Calculated properties

Task: estimate the r2SCAN+rVV10 result for ScPd3 (110)/cubic GaN (110) (remark: this method failed a lab check: work of separation).
Answer: work of separation 2.35 J/m²

Task: estimate the r2SCAN+rVV10 result for MgBr2 (0001)/ZrCl2 (0001), coincidence cell 2.
Answer: work of separation 0.196 J/m², shortest distance across 3.48 Å and interface dipole 0.0437 eV

Task: estimate the r2SCAN+rVV10 result for HfS3 (001)/In2O3 (110).
Answer: work of separation 0.521 J/m², shortest distance across 2.81 Å and interface dipole -0.818 eV

Q: What does r2SCAN+rVV10 give for YVO4 (100)/CaCrO4 (100)?
A: The work of separation is 1.24 J/m², the shortest distance across is 2.31 Å and the interface dipole is 0.451 eV.

Task: estimate the r2SCAN+rVV10 result for CaO2H2 (0001)/Sr3SiO5 (101).
Answer: work of separation 0.891 J/m², shortest distance across 1.34 Å and interface dipole -1.05 eV

Task: estimate the r2SCAN+rVV10 result for Na2PtO2 (001)/FeSi (110).
Answer: work of separation 1.23 J/m², shortest distance across 1.79 Å and interface dipole -3.91 eV

Task: estimate the r2SCAN+rVV10 result for P-6m2 ZrTe(10-10) on I-42d CdSiAs2(101) (remark: this method failed a lab check: work of separation).
Answer: work of separation 0.197 J/m²

Task: estimate the r2SCAN+rVV10 result for TiSi (001)/In2Si2O7 (110) (remark: this method failed a lab check: work of separation).
Answer: work of separation 1.80 J/m²

Q: What does r2SCAN+rVV10 give for KF (100)/BeO (10-10)?
A: The work of separation is 0.568 J/m², the shortest distance across is 1.61 Å and the interface dipole is -2.50 eV.

Task: estimate the r2SCAN+rVV10 result for PbSe (100)/hexagonal MoTe2 (0001), coincidence cell 2.
Answer: work of separation 0.387 J/m², shortest distance across 3.77 Å and interface dipole -0.0431 eV

Q: What does r2SCAN+rVV10 give for Au (111)/CuSe2 (010)?
A: The work of separation is 0.924 J/m², the shortest distance across is 2.56 Å and the contact potential is 0.132 eV.

Q: What does r2SCAN+rVV10 give for TaC (100)/WB2 (0001)?
A: The work of separation is 4.14 J/m², the shortest distance across is 2.21 Å and the contact potential is -1.23 eV.